Li2CaNpBr8 [P-1] by r²SCAN+rVV10 shifted to the HSE06 gap -> n(589 nm) at 47° from the b axis 1.84, principal refractive index at 589 nm (axis inclined 26° to c) 1.89, index of refraction at 589 nm along a principal axis tilted 36° from a 1.92
YSeI [Pmmn] by r²SCAN with spin–orbit coupling -> spin splitting ΔEVB 0.00 meV, valence-band spin-splitting constant 0.00 eV Å, spin splitting of the conduction band 0.00 meV, conduction-band spin-splitting constant α 0.00 eV Å
CePuN2 [R-3m] by DFT (r2SCAN) -> Pu–N nearest-neighbor distance 2.50 Å, Ce–N nearest-neighbor distance 2.51 Å
PtRh2Te2 [Ibam] by DFT (r2SCAN) -> B0 145 GPa
LaTa4O12 [Im-3m] by DFT (r2SCAN) -> Ta–O nearest-neighbor distance 1.97 Å, La–O nearest-neighbor distance 2.68 Å
Ca2NiRhO6 [P2_1/c] by r²SCAN+U shifted to the HSE06 gap -> calculated E_onset − Eg 0.04 eV, optical absorption edge at 10 μm⁻¹ (direct transitions only) 1.27 eV, linear absorption coefficient (direct transitions, 589 nm) 48 per μm, ideal solar cell efficiency for a 0.5 μm thick absorber with direct absorption only 31.6 %
NaLiCa2F6 [R3] by DFT (r2SCAN) -> electron effective mass 0.63 m_e
La2NiBi4 [P-4m2] by r²SCAN+rVV10 -> worst-axis ρ0λ 128 ×10⁻¹⁶ Ω m²
Pd2VTe3 [P2_1/m] by r²SCAN+rVV10 -> Pd–Te nearest-neighbor distance 2.61 Å, V–Te nearest-neighbor distance 2.66 Å
Rh2VGe [I4/mmm] by DFT (r2SCAN) -> E_f -0.5 eV atom⁻¹
Ba2YZn6 [P6/mmm] by DFT (r2SCAN) -> volume per atom 25 Å³ per atom
Sc4InC2S [P-6m2] by DFT (r2SCAN) -> CIE 1976 lightness 69, CIELAB a* 0.00, CIELAB b* 3, C* (CIELAB color) 3